compound & method & remark & result \\
\hline
Im-3m Fe(110) on P42/mnm GeO2(110), fit 2 & r²SCAN+rVV10 & this method failed a lab check: work of separation & ideal work of separation (W$_{sep}$) 2.02 J m-2 \\
rock-salt CdO(100)/ferroelectric orthorhombic ZrO$_{2}$(100) interface & r²SCAN+rVV10 & - & ideal work of separation (W$_{sep}$) 1.31 J m-2; closest atomic contact across the interface 2.10 Å; interfacial dipole shift -1.89 eV \\
rutile IrO$_{2}$(100)/cubic CsPbCl$_{3}$(110) interface & r²SCAN+rVV10 & this method failed a lab check: work of separation & ideal work of separation (W$_{sep}$) 1.25 J m-2 \\
Fm-3m Pt(100) on Pm-3m BaSnO3(100) & r²SCAN+rVV10 & this method failed a lab check: work of separation & ideal work of separation (W$_{sep}$) 2.00 J m-2 \\